First-principles data

| compound | symmetry | system | theory | density of states within about 0.4 eV of the Fermi energy [states/eV per atom] |
|---|---|---|---|---|
| TaTi2Sn2Se10 | #156 | neutral titanium vacancy (VTi) (site 1 of 2), 45-atom supercell | r²SCAN+D3(BJ) | 0.251 |
| Ba2Pt5Au5 | #47 | strontium dopant on a barium site (SrBa) (next to 6 Au and 12 Pt), 1-in-4 replacement | HLE17 | 0.319 |